1. aqueous [Pt(OH)6]²⁻, octahedral, singlet: ωB97M-V/SMD//B3LYP-D4 with 12 explicit outer waters average combined charge of the outer solvating waters in the intrinsic atomic orbital scheme -0.85 e